Calculated properties

Within PBEsol, with HSE06's band energies, AlAcO$_3$ (space group Pm$\bar{3}$m, #221) is found to have a percentage of n-type resistivity due to acoustic-phonon scattering, rounded to the nearest 5% of 10 %, a τ$_m$ (electrons) of 23 fs, a mobility of electrons along the most favourable axis, calculated with full matrix elements of 93 cm2/V·s, a magnitude of the thermoelectric power α for electron doping of 10¹⁸ cm⁻³ within that model of 390 μV/K, a HSE06 electron DOS effective mass of 0.68 m0 and a weighted electron mobility μ(m*$_{DOS}$/m$_e$)^(3/2) of 52 cm2/V·s. B3 beryllium sulphide was studied in PBEsol, with HSE06's band energies, where its percentage of n-type resistivity due to acoustic-phonon scattering, rounded to the nearest 5% equals 20 %, its τ$_m$ (electrons) equals 120 fs, its mobility of electrons along the most favourable axis, calculated with full matrix elements equals 590 cm2/V·s, its magnitude of the thermoelectric power α for electron doping of 10¹⁸ cm⁻³ within that model equals 420 μV/K, its HSE06 electron DOS effective mass equals 0.82 m0 and its ρ$_{acoustic}$/ρ$_{total}$ for holes, to the nearest 5% equals 25 %. Within PBEsol, with HSE06's band energies, Hg$_2$CuBS$_4$ (space group I$\bar{4}$, #82) is found to have a percentage of n-type resistivity due to acoustic-phonon scattering, rounded to the nearest 5% of 5 %, a τ$_m$ (electrons) of 57 fs, a mobility of electrons along the most favourable axis, calculated with full matrix elements of 630 cm2/V·s, a magnitude of the thermoelectric power α for electron doping of 10¹⁸ cm⁻³ within that model of 260 μV/K, a HSE06 electron DOS effective mass of 0.18 m0 and a basal-plane electron mobility (tetragonal, trigonal or hexagonal crystal) of 630 cm2/V·s. ZrMgN$_2$ (space group I4$_1$/amd, #141) was studied in PBEsol, with HSE06's band energies, where its percentage of n-type resistivity due to acoustic-phonon scattering, rounded to the nearest 5% equals 5 %, its τ$_m$ (electrons) equals 84 fs, its mobility of electrons along the most favourable axis, calculated with full matrix elements equals 700 cm2/V·s, its magnitude of the thermoelectric power α for electron doping of 10¹⁸ cm⁻³ within that model equals 320 μV/K, its HSE06 electron DOS effective mass equals 0.38 m0 and its ρ$_{acoustic}$/ρ$_{total}$ for holes, to the nearest 5% equals 10 %. Within PBEsol, with HSE06's band energies, scheelite-type calcium selenate is found to have a percentage of n-type resistivity due to acoustic-phonon scattering, rounded to the nearest 5% of 0.00 %, a τ$_m$ (electrons) of 13 fs, a mobility of electrons along the most favourable axis, calculated with full matrix elements of 41 cm2/V·s, a magnitude of the thermoelectric power α for electron doping of 10¹⁸ cm⁻³ within that model of 370 μV/K, a HSE06 electron DOS effective mass of 0.53 m0 and a basal-plane electron mobility (tetragonal, trigonal or hexagonal crystal) of 41 cm2/V·s. MgZnSe2 (space group P-4m2) (carriers: electrons) was studied in PBEsol, with HSE06's band energies, where its percentage of n-type resistivity due to acoustic-phonon scattering, rounded to the nearest 5% equals 0.00 % and its HSE06 electron DOS effective mass equals 0.17 m0. Within PBEsol, with HSE06's band energies, Cd$_2$SiS$_4$ (space group I$\bar{4}$2m, #121) is found to have a percentage of n-type resistivity due to acoustic-phonon scattering, rounded to the nearest 5% of 5 %, a τ$_m$ (electrons) of 24 fs, a mobility of electrons along the most favourable axis, calculated with full matrix elements of 160 cm2/V·s, a magnitude of the thermoelectric power α for electron doping of 10¹⁸ cm⁻³ within that model of 300 μV/K, a HSE06 electron DOS effective mass of 0.26 m0 and a ρ$_{acoustic}$/ρ$_{total}$ for holes, to the nearest 5% of 5 %. chalcopyrite-type BeSiP$_2$ was studied in PBEsol, with HSE06's band energies, where its percentage of n-type resistivity due to acoustic-phonon scattering, rounded to the nearest 5% equals 35 %, its τ$_m$ (electrons) equals 110 fs, its mobility of electrons along the most favourable axis, calculated with full matrix elements equals 570 cm2/V·s, its magnitude of the thermoelectric power α for electron doping of 10¹⁸ cm⁻³ within that model equals 440 μV/K, its HSE06 electron DOS effective mass equals 0.84 m0 and its basal-plane electron mobility (tetragonal, trigonal or hexagonal crystal) equals 570 cm2/V·s. Within PBEsol, with HSE06's band energies, NbTl$_2$RbO$_4$ (space group Imm2, #44) is found to have a percentage of n-type resistivity due to acoustic-phonon scattering, rounded to the nearest 5% of 5 %, a τ$_m$ (electrons) of 6 fs, a mobility of electrons along the most favourable axis, calculated with full matrix elements of 24 cm2/V·s, a magnitude of the thermoelectric power α for electron doping of 10¹⁸ cm⁻³ within that model of 450 μV/K, a HSE06 electron DOS effective mass of 0.84 m0 and a weighted electron mobility μ(m*$_{DOS}$/m$_e$)^(3/2) of 12 cm2/V·s. Within PBEsol, with HSE06's band energies, strontium zinc oxide (space group Pnma, #62) is found to have a percentage of n-type resistivity due to acoustic-phonon scattering, rounded to the nearest 5% of 0.00 %, a τ$_m$ (electrons) of 24 fs, a mobility of electrons along the most favourable axis, calculated with full matrix elements of 140 cm2/V·s, a magnitude of the thermoelectric power α for electron doping of 10¹⁸ cm⁻³ within that model of 310 μV/K, a HSE06 electron DOS effective mass of 0.35 m0 and a weighted electron mobility μ(m*$_{DOS}$/m$_e$)^(3/2) of 24 cm2/V·s. corundum-type indium(III) oxide (space group R$\bar{3}$c, #167) was studied in PBEsol, with HSE06's band energies, where its percentage of n-type resistivity due to acoustic-phonon scattering, rounded to the nearest 5% equals 0.00 %, its τ$_m$ (electrons) equals 60 fs, its mobility of electrons along the most favourable axis, calculated with full matrix elements equals 510 cm2/V·s, its magnitude of the thermoelectric power α for electron doping of 10¹⁸ cm⁻³ within that model equals 240 μV/K, its HSE06 electron DOS effective mass equals 0.21 m0 and its ρ$_{acoustic}$/ρ$_{total}$ for holes, to the nearest 5% equals 5 %. BeZn$_3$Te$_4$ (space group I$\bar{4}$2m, #121) (carriers: both) was studied in PBEsol, with HSE06's band energies, where its percentage of n-type resistivity due to acoustic-phonon scattering, rounded to the nearest 5% equals 5 %, its HSE06 electron DOS effective mass equals 0.28 m0, its μ$_h$ (best axis, full matrix elements) equals 160 cm2/V·s, its basal-plane hole mobility (tetragonal, trigonal or hexagonal crystal) equals 160 cm2/V·s, its c-axis hole mobility (tetragonal, trigonal or hexagonal crystal) equals 150 cm2/V·s and its hole mobility weighted by the density-of-states effective mass to the power 3/2 equals 69 cm2/V·s. BaCaSn (space group Pnma) was studied in PBEsol, with HSE06's band energies, where its percentage of n-type resistivity due to acoustic-phonon scattering, rounded to the nearest 5% equals 0.00 %, its τ$_m$ (electrons) equals 38 fs, its mobility of electrons along the most favourable axis, calculated with full matrix elements equals 440 cm2/V·s, its magnitude of the thermoelectric power α for electron doping of 10¹⁸ cm⁻³ within that model equals 350 μV/K, its HSE06 electron DOS effective mass equals 0.38 m0 and its hole momentum relaxation time equals 16 fs. Within PBEsol, with HSE06's band energies, NaNbS2 (space group P63/mmc) (carriers: electrons) is found to have a percentage of n-type resistivity due to acoustic-phonon scattering, rounded to the nearest 5% of 5 % and a HSE06 electron DOS effective mass of 2.15 m0. CsRbS$_2$H$_2$ (space group I4/m, #87) was studied in PBEsol, with HSE06's band energies, where its percentage of n-type resistivity due to acoustic-phonon scattering, rounded to the nearest 5% equals 0.00 %, its τ$_m$ (electrons) equals 9 fs, its mobility of electrons along the most favourable axis, calculated with full matrix elements equals 45 cm2/V·s, its HSE06 electron DOS effective mass equals 0.39 m0, its basal-plane electron mobility (tetragonal, trigonal or hexagonal crystal) equals 39 cm2/V·s and its weighted electron mobility μ(m*$_{DOS}$/m$_e$)^(3/2) equals 10 cm2/V·s. Within PBEsol, with HSE06's band energies, Cd3BeS4 (space group I-42m) is found to have a percentage of n-type resistivity due to acoustic-phonon scattering, rounded to the nearest 5% of 0.00 %, a τ$_m$ (electrons) of 41 fs, a mobility of electrons along the most favourable axis, calculated with full matrix elements of 330 cm2/V·s, a magnitude of the thermoelectric power α for electron doping of 10¹⁸ cm⁻³ within that model of 260 μV/K, a HSE06 electron DOS effective mass of 0.21 m0 and a basal-plane electron mobility (tetragonal, trigonal or hexagonal crystal) of 330 cm2/V·s. ZnCdSi$_2$P$_4$ (space group I$\bar{4}$, #82) was studied in PBEsol, with HSE06's band energies, where its percentage of n-type resistivity due to acoustic-phonon scattering, rounded to the nearest 5% equals 25 %, its τ$_m$ (electrons) equals 110 fs, its mobility of electrons along the most favourable axis, calculated with full matrix elements equals 600 cm2/V·s, its magnitude of the thermoelectric power α for electron doping of 10¹⁸ cm⁻³ within that model equals 340 μV/K, its HSE06 electron DOS effective mass equals 0.46 m0 and its basal-plane electron mobility (tetragonal, trigonal or hexagonal crystal) equals 590 cm2/V·s. Within PBEsol, with HSE06's band energies, SnInO$_3$ (space group P$\bar{3}$1m, #162) is found to have a percentage of n-type resistivity due to acoustic-phonon scattering, rounded to the nearest 5% of 0.00 %, a τ$_m$ (electrons) of 30 fs, a mobility of electrons along the most favourable axis, calculated with full matrix elements of 210 cm2/V·s, a magnitude of the thermoelectric power α for electron doping of 10¹⁸ cm⁻³ within that model of 270 μV/K, a HSE06 electron DOS effective mass of 0.25 m0 and a basal-plane electron mobility (tetragonal, trigonal or hexagonal crystal) of 210 cm2/V·s. Within PBEsol, with HSE06's band energies, cadmium silicon phosphide chalcopyrite is found to have a percentage of n-type resistivity due to acoustic-phonon scattering, rounded to the nearest 5% of 20 %, a τ$_m$ (electrons) of 110 fs, a mobility of electrons along the most favourable axis, calculated with full matrix elements of 630 cm2/V·s, a magnitude of the thermoelectric power α for electron doping of 10¹⁸ cm⁻³ within that model of 320 μV/K, a HSE06 electron DOS effective mass of 0.36 m0 and a ρ$_{acoustic}$/ρ$_{total}$ for holes, to the nearest 5% of 10 %. Within PBEsol, with HSE06's band energies, Cd4TeSe3 (space group Pmm2) is found to have a percentage of n-type resistivity due to acoustic-phonon scattering, rounded to the nearest 5% of 0.00 %, a τ$_m$ (electrons) of 74 fs, a mobility of electrons along the most favourable axis, calculated with full matrix elements of 1200 cm2/V·s, a magnitude of the thermoelectric power α for electron doping of 10¹⁸ cm⁻³ within that model of 200 μV/K, a HSE06 electron DOS effective mass of 0.11 m0 and a weighted electron mobility μ(m*$_{DOS}$/m$_e$)^(3/2) of 40 cm2/V·s. Al$_5$As$_3$Se$_3$ (space group Pmm2, #25) was studied in PBEsol, with HSE06's band energies, where its percentage of n-type resistivity due to acoustic-phonon scattering, rounded to the nearest 5% equals 10 %, its τ$_m$ (electrons) equals 41 fs, its mobility of electrons along the most favourable axis, calculated with full matrix elements equals 210 cm2/V·s, its magnitude of the thermoelectric power α for electron doping of 10¹⁸ cm⁻³ within that model equals 390 μV/K, its HSE06 electron DOS effective mass equals 0.56 m0 and its ρ$_{acoustic}$/ρ$_{total}$ for holes, to the nearest 5% equals 5 %. Within PBEsol, with HSE06's band energies, praseodymium indate (space group Pnma, #62) is found to have a percentage of n-type resistivity due to acoustic-phonon scattering, rounded to the nearest 5% of 0.00 %, a τ$_m$ (electrons) of 21 fs, a mobility of electrons along the most favourable axis, calculated with full matrix elements of 110 cm2/V·s, a magnitude of the thermoelectric power α for electron doping of 10¹⁸ cm⁻³ within that model of 320 μV/K, a HSE06 electron DOS effective mass of 0.39 m0 and a weighted electron mobility μ(m*$_{DOS}$/m$_e$)^(3/2) of 23 cm2/V·s. α-beryllia (carriers: electrons) was studied in PBEsol, with HSE06's band energies, where its percentage of n-type resistivity due to acoustic-phonon scattering, rounded to the nearest 5% equals 50 % and its HSE06 electron DOS effective mass equals 0.59 m0. Within PBEsol, with HSE06's band energies, perovskite praseodymium scandate is found to have a percentage of n-type resistivity due to acoustic-phonon scattering, rounded to the nearest 5% of 5 %, a τ$_m$ (electrons) of 9 fs, a mobility of electrons along the most favourable axis, calculated with full matrix elements of 13 cm2/V·s, a magnitude of the thermoelectric power α for electron doping of 10¹⁸ cm⁻³ within that model of 590 μV/K, a HSE06 electron DOS effective mass of 3.07 m0 and a weighted electron mobility μ(m*$_{DOS}$/m$_e$)^(3/2) of 48 cm2/V·s.